- monoclinic Ti₄GeSi₇ in C2, no. 5, uniaxial [001] strain of +2%: r2SCAN V/N 14.4 Å^3/atom
- rhombohedral InGaAsN in R3m, no. 160: PET-MAD-S 1.6 (machine-learned potential) V/N 19.0 Å^3/atom